CH2C(O)CHCCCH adsorbed on the Rh(100) surface | rev-vdW-DF2 | q_ads (Bader) -0.82 e | ΔΦ_ads at an area of 1.16 nm² per adsorbate -0.51 eV | highest harmonic wavenumber of the adsorbate 3117 cm⁻¹
EtCp adsorbed on Ir(100) | rev-vdW-DF2 | q_ads (Bader) -0.11 e | ΔΦ_ads at an area of 1.19 nm² per adsorbate -1.06 eV | highest harmonic wavenumber of the adsorbate 3095 cm⁻¹
RuCl2(CO)3 adsorbed on Zn-precovered Ru(0001) with 15.7 Zn atoms per nm², surface cell area 1.02 nm² | rev-vdW-DF2 (remark: it may split as it lands) | q_ads (Bader) -0.76 e | adsorbate-induced work function change 0.14 eV | highest harmonic wavenumber of the adsorbate 2053 cm⁻¹